Calculated properties

KLuO2 [#166], 300 K / r2SCAN / median speed (heat carriers along the worst direction) 2.2 km/s / median lifetime (heat carriers along the worst direction) 15 ps
CaNiPd3O8 [R-3m], at 600 K / r²SCAN+U / median speed (heat carriers along the best direction) 3.2 km/s / median lifetime (heat carriers along the best direction) 7.2 ps
Sm2Ta2O7Cl2 [#12], 600 K / r2SCAN / median speed (heat carriers along the worst direction) 1.9 km/s / median lifetime (heat carriers along the worst direction) 7.2 ps
MgSiO3 post-perovskite [Cmcm], at 300 K / r2SCAN / median speed (heat carriers along the worst direction) 4.9 km/s / median lifetime (heat carriers along the worst direction) 8.6 ps